First-principles data

Nb$_2$Cr$_2$CN (P4mm), under biaxial strain of -2.25% in the (001) plane, other dimensions fixed
functional: PET-OMAD-S (machine-learned potential)
energy difference ΔE with respect to the unstrained lattice: 25.58 meV/atom
avg. in-plane stress (+ = tension): -17.52 GPa

ordered CdS$_{0.75}$Se$_{0.25}$ (R-3m)
functional: PET-OMAD-S (machine-learned potential)
volume: 20 Å³/atom

α-CsReO$_4$
functional: r2SCAN+rVV10
volume: 21 Å³/atom

SnReS$_2$Se$_2$ (Cm)
functional: r2SCAN
remark: doubtful: it includes the strain energy of another functional's geometry
E$_{form}$: -0.3 eV atom⁻¹

CdCl2-type NiCl$_2$, under biaxial strain of +2% in the (0001) plane, other dimensions fixed
functional: rev-vdW-DF2
min. optical phonon freq. at Γ (imag. as negative): 163.6 cm^-1

CsCl-type TlBr (Pm-3m)
functional: PBE
unit-cell edge length a: 4.052 Å
volumetric mass density: 7.096 g cm⁻³
mean nearest-neighbour distance: 3.509 Å
measured: a = 3.97 Å (cubic), density 7.462 g/cm³ (single crystal, 300 K)

Chevrel-phase Mo$_6$InSe$_8$ (R-3), (0001) in-plane biaxial strain of +2%
functional: PBEsol
theoretical electronic band gap: 0.0 eV
measured: unstrained Mo6InSe8 (Mo6PbS8 type, R-3): band gap 0 eV (a metal, no gap)

CoNi3Si8 (Pmmm), +1% biaxial strain in the (001) plane
functional: r2SCAN
mean density of states in a window of roughly ±0.4 eV centred on E$_F$: 0.161 states/eV per atom
energy difference ΔE with respect to the unstrained lattice: 2.475 meV/atom
avg. in-plane stress (+ = tension): 3.091 GPa